DFT results

Calculations on an indium substitutional on tungsten in rhombohedral WS$_2$ (1/16 substitution) with DFT-LDA (remark: doubtful) yield a total spin magnetic moment of the cell of 0.036 Bohr magnetons and a maximum local spin moment of 0.003 Bohr magnetons.
With DFT (r2SCAN), we obtain for a calcium substitutional on yttrium in tetragonal Ga2 In1 N4 Y1 [I$\bar{4}$] (1/4 substitution) a total spin magnetic moment of the cell of 0.999 Bohr magnetons and a maximum local spin moment of 0.168 Bohr magnetons.